TlBiCdBr6 (space group P-31c) was studied in r²SCAN+rVV10, where its nearest-neighbour Cd–Br distance equals 2.78 Å, its nearest-neighbour Bi–Br distance equals 2.87 Å and its nearest-neighbour Tl–Br distance equals 3.26 Å.